Simulation summary

r2SCAN+rVV10 shifted to the HSE06 gap predicts that Bi2ZnSe4 (space group C2/m) has a calculated energy difference ΔE (absorption onset minus band gap) of 0.19 eV, a threshold energy for direct absorption of 10 per micrometer of 2.11 eV, an absorption coefficient at 589 nm from direct transitions of 9.8 per μm and a photovoltaic efficiency limit of a 0.5 μm film from direct optical transitions of 25.6 %.
r2SCAN+rVV10 shifted to the HSE06 gap predicts that Rb3USb3Se8 (space group R-3m) has a calculated energy difference ΔE (absorption onset minus band gap) of 0.77 eV, a threshold energy for direct absorption of 10 per micrometer of 2.90 eV, an absorption coefficient at 589 nm from direct transitions of 0.33 per μm and a photovoltaic efficiency limit of a 0.5 μm film from direct optical transitions of 12.7 %.
r2SCAN+rVV10 shifted to the HSE06 gap predicts that triclinic RbTiSe2S (space group P-1) has a calculated energy difference ΔE (absorption onset minus band gap) of 0.45 eV, a threshold energy for direct absorption of 10 per micrometer of 2.12 eV and a photovoltaic efficiency limit of a 0.5 μm film from direct optical transitions of 22.9 %.
r2SCAN shifted to the HSE06 gap predicts that monoclinic K2Tl2PtO6 (space group C2/m) has a calculated energy difference ΔE (absorption onset minus band gap) of 0.58 eV, a threshold energy for direct absorption of 10 per micrometer of 3.38 eV, an absorption coefficient at 589 nm from direct transitions of 0.00 per μm and a photovoltaic efficiency limit of a 0.5 μm film from direct optical transitions of 4.4 %.
r2SCAN shifted to the HSE06 gap gives monoclinic NbVIr2Ge2 (space group Pm) a calculated energy difference ΔE (absorption onset minus band gap) of 0.71 eV, a threshold energy for direct absorption of 10 per micrometer of 2.11 eV, an absorption coefficient at 589 nm from direct transitions of 9.8 per μm and a photovoltaic efficiency limit of a 0.5 μm film from direct optical transitions of 15.8 %.
r2SCAN+U+rVV10 shifted to the HSE06 gap gives rhombohedral Na3Tl3VCl8 (space group R-3m) a calculated energy difference ΔE (absorption onset minus band gap) of 2.22 eV, a threshold energy for direct absorption of 10 per micrometer of 4.86 eV, an absorption coefficient at 589 nm from direct transitions of 0.00 per μm and a photovoltaic efficiency limit of a 0.5 μm film from direct optical transitions of 2.0 %.
r2SCAN+rVV10 shifted to the HSE06 gap gives orthorhombic RaCuCmS3 (space group Cmcm) a calculated energy difference ΔE (absorption onset minus band gap) of 0.62 eV, a threshold energy for direct absorption of 10 per micrometer of 3.51 eV, an absorption coefficient at 589 nm from direct transitions of 0.00 per μm and a photovoltaic efficiency limit of a 0.5 μm film from direct optical transitions of 5.6 %.
r2SCAN shifted to the HSE06 gap gives Sr4CaH10 (space group R-3m) a calculated energy difference ΔE (absorption onset minus band gap) of 2.48 eV, a threshold energy for direct absorption of 10 per micrometer of 4.27 eV, an absorption coefficient at 589 nm from direct transitions of 0.00 per μm and a photovoltaic efficiency limit of a 0.5 μm film from direct optical transitions of 0.0 %.
r2SCAN+rVV10 shifted to the HSE06 gap gives monoclinic Rb3NpPu2S6 (space group C2/m) a calculated energy difference ΔE (absorption onset minus band gap) of 0.33 eV, a threshold energy for direct absorption of 10 per micrometer of 2.09 eV and a photovoltaic efficiency limit of a 0.5 μm film from direct optical transitions of 19.9 %.
r2SCAN+U+rVV10 shifted to the HSE06 gap predicts that CrIrI6 (space group C2) has a calculated energy difference ΔE (absorption onset minus band gap) of 0.14 eV, a threshold energy for direct absorption of 10 per micrometer of 2.23 eV, an absorption coefficient at 589 nm from direct transitions of 7.7 per μm and a photovoltaic efficiency limit of a 0.5 μm film from direct optical transitions of 23.0 %.
r2SCAN shifted to the HSE06 gap predicts that tetragonal NaP7 (space group I41/acd) has a calculated energy difference ΔE (absorption onset minus band gap) of 0.10 eV, a threshold energy for direct absorption of 10 per micrometer of 2.69 eV, an absorption coefficient at 589 nm from direct transitions of 0.00 per μm and a photovoltaic efficiency limit of a 0.5 μm film from direct optical transitions of 11.0 %.
r2SCAN+rVV10 shifted to the HSE06 gap predicts that orthorhombic Ca3TeSe2 (space group Immm) has a calculated energy difference ΔE (absorption onset minus band gap) of 0.70 eV, a threshold energy for direct absorption of 10 per micrometer of 3.75 eV, an absorption coefficient at 589 nm from direct transitions of 0.00 per μm and a photovoltaic efficiency limit of a 0.5 μm film from direct optical transitions of 2.4 %.
r2SCAN+rVV10 shifted to the HSE06 gap predicts that triclinic C4H8N16O2 (space group P-1) has a calculated energy difference ΔE (absorption onset minus band gap) of 0.05 eV, a threshold energy for direct absorption of 10 per micrometer of 2.57 eV, an absorption coefficient at 589 nm from direct transitions of 0.00 per μm and a photovoltaic efficiency limit of a 0.5 μm film from direct optical transitions of 11.9 %.
r2SCAN shifted to the HSE06 gap+SOC gives monoclinic Tl3La2BiSe6 (space group C2/m) a calculated energy difference ΔE (absorption onset minus band gap) of 0.76 eV, a threshold energy for direct absorption of 10 per micrometer of 1.98 eV, an absorption coefficient at 589 nm from direct transitions of 18 per μm and a photovoltaic efficiency limit of a 0.5 μm film from direct optical transitions of 13.3 %.
r2SCAN shifted to the HSE06 gap+SOC gives hexagonal PbAt2 (space group P63mc) a calculated energy difference ΔE (absorption onset minus band gap) of 0.10 eV, a threshold energy for direct absorption of 10 per micrometer of 1.61 eV, an absorption coefficient at 589 nm from direct transitions of 18 per μm and a photovoltaic efficiency limit of a 0.5 μm film from direct optical transitions of 25.1 %.
r2SCAN shifted to the HSE06 gap gives monoclinic ScB12H12 (space group C2/c) a calculated energy difference ΔE (absorption onset minus band gap) of 0.02 eV, a threshold energy for direct absorption of 10 per micrometer of 5.04 eV, an absorption coefficient at 589 nm from direct transitions of 0.00 per μm and a photovoltaic efficiency limit of a 0.5 μm film from direct optical transitions of 11.0 %.